First-principles data

BiFeO6Sc2 (Cm) was studied in DFT (PBEsol) (remark: doubtful), where its effective mass of electrons equals 5.07 m_e. Within rev-vdW-DF2, Cd3S4Sn (P4/mmm) is found to have a calculated band-gap energy of 0.0 eV.